First-principles data

We ran hybrid DFT (HSE06) on hexagonal TaTi$_3$C$_2$N$_2$ (space group P$\bar{6}$m2) (remark: doubtful: it includes the strain energy of another functional's geometry) and found that its enthalpy of formation is -1.20 eV/atom. When orthorhombic CsKPdCl$_4$ (space group Pmmm) (+1.5% biaxial strain in the (001) plane) is calculated with DFT (LDA), the energy relative to the unstrained structure is 1.438 meV/atom and the average in-plane stress (tensile positive) is 0.511 GPa. We ran r2SCAN+rVV10 on monoclinic Ca$_2$Pb$_3$O$_8$ (space group C2/m) (at 10 GPa) and found that its average volume per atom is 13.9 Å^3/atom. When triclinic Be$_4$ZnCdSe$_6$ (space group P1) is calculated with HISS, the calculated E$_{gap}$ is 3.82 eV. We ran DFT (r2SCAN) on Y4SbS3 (space group I4/mmm) (remark: doubtful: the average over energy may be far from the value at the Fermi level itself, and can even change the other way) and found that its D(E) averaged from about 0.2 eV below to about 0.2 eV above E$_F$ is 0.429 states/eV per atom. We ran DFT (r2SCAN) on Sn5Ge2Si3 (space group R3m) (at 1 GPa) and found that its average volume per atom is 27.5 Å^3/atom. We ran PET-OMAD-S (machine-learned potential) on Cd3ZnSeTe3 (space group Pmm2) and found that its G$_H$ is 15.54 GPa, its VRH Young's modulus is 41.72 GPa, its Voigt-Reuss-Hill Poisson ratio ν$_{VRH}$ is 0.342, its polycrystalline longitudinal sound velocity is 3.349 km s⁻¹, its v$_t$ (polycrystal) is 1.640 km s⁻¹ and its elastic-constant Debye temperature T$_D$ is 174.5 K. When Cu2CdHfSe2Te2 (space group Fmm2) is calculated with r2SCAN+D3(BJ), the m$_e$* is 0.60 m_0. We ran mBEEF on IrRuCu2Al4 (space group Cmm2) and found that its D(E) averaged from about 0.2 eV below to about 0.2 eV above E$_F$ is 0.317 states/eV per atom. When Y3SbSe2 (space group Immm) (on the lattice of Y3SbTe2) is calculated with r2SCAN+D3(BJ), the D(E) averaged from about 0.2 eV below to about 0.2 eV above E$_F$ is 0.500 states/eV per atom. When monoclinic SrCa$_5$S$_6$ (space group C2/m) is calculated with hybrid DFT (HSE06), the enthalpy of formation is -2.29 eV/atom. We ran r2SCAN+D3(BJ) on triclinic WOCl$_4$ (space group P$\bar{1}$) (remark: without LO-TO splitting) and found that its highest-frequency Γ mode without LO–TO splitting is 1048 cm-1. We ran DFT (LDA) on In5GaP4Sb2 (space group C222) (+1% uniaxial strain along [010]) and found that its average volume per atom is 27.0 Å^3/atom. When tetragonal ZnZr$_2$Sn (space group I4/mmm) is calculated with DFT (PBEsol), the enthalpy of formation is -0.45 eV/atom. When tetragonal FrInO$_2$ (space group I$\bar{4}$2d) is calculated with DFT (PBEsol) (remark: without LO-TO splitting), the highest-frequency Γ mode without LO–TO splitting is 657 cm-1. We ran SevenNet-l3i5 (machine-learned potential) on monoclinic B$_5$N$_2$SbPAs (space group Cm) (remark: doubtful: it relaxed to a cell whose proportions differ from the given one's by over 8%) and found that its enthalpy of formation is 0.10 eV/atom. We ran HSE12+SOC on triclinic Lu$_5$ScWO$_{12}$ (space group P1) and found that its calculated E$_{gap}$ is 4.83 eV. We ran DFT (LDA) on ordered K₀.₅Rb₁.₅TlI₃ (space group C2, No. 5) and found that its enthalpy of formation is -1.50 eV/atom. When 2H-WSe2 (space group P63/mmc) is calculated with HISS+SOC, the calculated E$_{gap}$ is 1.46 eV. Experimentally, it has a band gap of 1.2 eV (2H, bulk, indirect). We ran hybrid DFT (HSE06) on trigonal BaMnWO$_6$ (space group P312) (-2% uniaxial strain along [11-20]) and found that its net magnetization is 0.33 μ_B/atom. When orthorhombic MgCdZn$_4$Se$_2$Te$_4$ (space group C222) (+2.4% shear strain between [100] and [010]) is calculated with DFT (r2SCAN), the nearest-neighbor distance averaged over all atoms is 2.595 Å, the min. Zn–1NN distance is 2.512 Å and the longest Zn bond length in the first coordination shell is 2.643 Å. When monoclinic AgPb$_2$Br$_5$ (space group C2/c) (at 0.5 GPa) is calculated with optB86b-vdW, the calculated E$_{gap}$ is 1.89 eV. We ran SOGGA on Ir2CuZn (space group P4mm) and found that its D(E) averaged from about 0.4 eV below to about 0.4 eV above E$_F$ is 0.712 states/eV per atom. When YbNi4Au (space group F-43m) is calculated with DFT (r2SCAN) (remark: 4f moments left out), the D(E) averaged from about 0.2 eV below to about 0.2 eV above E$_F$ is 0.931 states/eV per atom, the DOS spin polarization near E$_F$ is -64.51 % and the maximum site-projected spin moment is 0.546 μB.